Computed values

| crystal | space group | system | theory | remark | result | lab value |
|---|---|---|---|---|---|---|
| orthorhombic TiTaAl4 | Amm2, #38 | - | SevenNet-l3i5 (machine-learned potential) | - | shear modulus (Hill average) 40.21 GPa; Young's modulus (Hill average) 109.0 GPa | - |
| rhombohedral InAlNSb | R3m, #160 | - | LDA | doubtful | density of states within about 0.4 eV of the Fermi level 0.256 states/eV per atom | - |
| hawleyite (CdS) | - | (110) surface plane, 8.2 Å thin film | PBE+D3 | - | ionization potential 5.92 eV | CdS (phase not stated): ionisation energy = 6.7 eV (single crystal, (110) face, 1x1 surface) |
| orthorhombic Hf3Nb2C2N3 | Imm2, #44 | - | GGA-PBE | doubtful: it includes the strain energy of another functional's geometry | formation energy -1.21 eV per atom | - |
| L10 FeNi | - | (110) surface plane, 7.0 Å thin film | GGA-PBEsol | - | surface energy 2.79 J/m² | - |
| monoclinic Ga2Al2Sb3As | Cm, #8 | - | PW91 | doubtful: the gap is so narrow that the bands may be inverted | mean electron effective mass 0.03 electron masses | - |
| orthorhombic Pb4SSe3 | Pmm2, #25 | I_Se center (site 2 of 2), I doping level: 16.7% | rev-vdW-DF2 | - | lattice constant a 4.394 Å; lattice constant b 12.35 Å; lattice constant c 4.393 Å; mean distance from the doped site to its 6 nearest neighbours 3.225 Å; change in volume per atom 3.823 % | - |
| trigonal Cd2SeTe | P3m1, #156 | (11-20) surface plane, 6.7 Å thin film | GGA-PBEsol | - | ionization potential 5.62 eV | - |
| BiSbS3 | - | Sn_Bi center in a sheet, 1 of 4 replaced | GGA-PBE | doubtful: the moment doesn't fit the electron count, so bands are partly filled on this k-mesh | net spin moment of the cell 0.778 μB; largest spin moment on one atom 0.126 μB | - |
| tetragonal LiAlSi | P4/nmm, #129 | neutral Li_Si center, cell size N_atoms = 24 | GGA-PBEsol | - | density of states within about 0.4 eV of the Fermi level 0.246 states/eV per atom | - |
| tetragonal LuNi2B2C | I4/mmm, #139 | Cu_Ni center, Cu doping level: 25% | GGA-PBEsol | - | lattice constant a 3.432 Å; lattice constant c 10.63 Å; mean distance from the doped site to its 4 nearest neighbours 2.133 Å; change in volume per atom 1.562 % | - |
| matlockite-type BaFCl | - | (100) surface plane, 6.6 Å thin film | HSE06@PBE | - | electron affinity 1.03 eV | - |
| CuSn3O4 | Pmm2 | neutral O vacancy (next to 2 Cu and 2 Sn), 32-atom cell, from the pure elements | GGA-PBE | doubtful: it includes the strain energy of another functional's geometry | formation energy 2.22 eV | - |
| trigonal HfZrTiN3 | P3m1, #156 | W_Ti center, 1 of 4 replaced | TPSS | doubtful: it includes the strain energy of another functional's geometry | substitution energy 3.41 eV | - |
| Mo4SSeTe6 | - | neutral V_Te center (site 3 of 6) in a sheet, 24-atom supercell, elemental reference states | PET-OMat-S (machine-learned potential) | - | formation energy 1.55 eV | - |
| GaAl3Sb2As2 | Amm2 | - | r²SCAN | doubtful | mean electron effective mass 0.17 electron masses | - |
| tetragonal Pb4Sn4S4Te3Se | I4/mmm, #139 | - | LDA | - | volume 27.4 Å³ per atom | - |
| orthorhombic CuBiTeSe | Pmc21, #26 | - | PW91 | doubtful | density of states within about 0.2 eV of the Fermi level 0.088 states/eV per atom | - |
| monoclinic Li3Al2GaS6 | C2, #5 | - | PBEsol+D3 | - | mean electron effective mass 0.23 electron masses | - |
| CrAs | - | (010) film, about 7 Å thick, with Sb for the outermost As | GGA-PBE | - | net magnetic moment 1.41 μB per atom | - |
| FeSi-type RuSi | P213 | (001) surface, 7.0 Å film | PBE+D2 | - | work function 4.68 eV | - |
| orthorhombic MoReS2Te2 | Imm2, #44 | I_S center (next to 2 Mo and 1 Re), 1 of 8 replaced | r²SCAN | - | lattice constant a 7.132 Å; lattice constant b 7.391 Å; lattice constant c 10.29 Å; mean distance from the doped site to its 3 nearest neighbours 2.632 Å; change in volume per atom 1.790 % | - |
| tetragonal Re2Al | I4/mmm, #139 | - | r²SCAN | - | density of states within about 0.4 eV of the Fermi level 0.417 states/eV per atom | - |
| InGaSSe | - | Te_Se center in a sheet, 1 of 9 replaced | HSEsol | doubtful | ionization potential 6.49 eV | - |
| ζ-Nb4C3 | - | - | r²SCAN | - | density of states within about 0.4 eV of the Fermi level 0.331 states/eV per atom | - |
| hexagonal Mn6SnBi | P-6m2, #187 | neutral V_Mn center (12-fold site), cell size N_atoms = 24 | r²SCAN | - | density of states within about 0.4 eV of the Fermi level 0.883 states/eV per atom; spin polarisation near the Fermi level -19.95 %; net spin moment of the cell 53.35 μB; largest spin moment on one atom 3.521 μB | - |
| Sr4MgZnB4O12 | C2/m | - | mBJ | doubtful | hole mass (harmonic mean over directions) 1.711 m_e | - |
| hexagonal MoN | P63/mmc, #194 | W_Mo center (site 2 of 2), 1 of 16 replaced | LAK | doubtful: it includes the strain energy of another functional's geometry | substitution energy 0.59 eV | - |
| orthorhombic SiGe | Imm2, #44 | Bi_Ge center, -1.2% (110) epitaxial strain, dopant fraction 1/16 | r²SCAN | - | theoretical widest gap near the Fermi level 0.312 eV; theoretical gap between filled and empty levels 0.000 eV | Si0.5Ge0.5 (alloy, amorphous): optical gap = 1.45 eV (film, hydrogenated a-Si,Ge:H, about 50 at.% Ge, glow discharge, Tauc plot) |
| tetragonal Zr3Ga2 | P4/mbm, #127 | (100) surface plane, 7.3 Å thin film | GGA-PBEsol | - | density of states within about 0.2 eV of the Fermi level 1.416 states/eV per atom | - |
| Bi2InSbTe6 | - | neutral Sb_Te center (next to 1 Bi and 2 In) in a sheet, cell size N_atoms = 20 | GGA-PBE | - | height between the outermost atoms 7.684 Å; mean outward shift of the defect site's first shell of neighbours 0.067 Å; largest shift of a host atom 0.461 Å | - |
| cubic Mg4Se3S | Pm-3m, #221 | Cl_S center, 1 of 4 replaced | r²SCAN+rVV10 | doubtful | net spin moment of the cell 0.111 μB; largest spin moment on one atom 0.005 μB | - |